Pd6Tl2B [Fm-3m, cubic] by DFT-PBE -> formation energy -0.29 eV per atom